Computed values

LiTiIrSi (F-43m) by DFT (r2SCAN) => magnetic moment 0.00 μB per atom
Ni3Zn3Ge4 (Im-3m) by DFT (r2SCAN) => magnetic moment 0.00 μB per atom